According to OFR2, Fe2P-type Pt2Ge has a formation energy of -0.3 eV/atom.